Computed values

Sr2Rh3Sn (space group R-3m), Pb substituting for Sn, 1 in 4 / PBEsol / substitution energy 0.9 eV
CaIr2NbTi (space group I-4m2), Sc substitutional on Ca (Sc_{Ca}), substituted fraction x = 1/5 / HSE06 / substitution energy -0.3 eV
Cd3HgTe4 (space group P3m1), (11-20)-oriented surface, thickness t = 11.5 Å / HISS / calculated band gap 2.1 eV; vs observed: Cd0.75Hg0.25Te (alloy, F-43m): optical gap 1.03 eV (film, electrodeposited, annealed at 300 C, optical absorption)
TiPtTe4 (space group P-3m1), Al substituting for Pt, 1 in 4 / r2SCAN+D3(BJ) / lattice constant a 3.909 Å / lattice constant c 12.12 Å / mean distance from the doped site to its 6 nearest neighbours 2.731 Å / change in volume per atom 0.906 %
TlSe-type InGaTe2 (space group I4/mcm), (100) surface, 16.5 Å film / PBEsol / work function 4.6 eV
PtV (space group P4/mmm), (101)-oriented surface, thickness t = 19.8 Å / HSE06 / density of states within about 0.2 eV of the Fermi level 0.602 states/eV per atom
AsNi2Sn (space group Pmmn), In substitutional on Sn (In_{Sn}), substituted fraction x = 1/8 / r2SCAN / density of states within about 0.4 eV of the Fermi level 0.501 states/eV per atom
In3AlN4 (space group Pm) / LDA / calculated widest gap near the Fermi level 0.369 eV / calculated gap between filled and empty levels 0.369 eV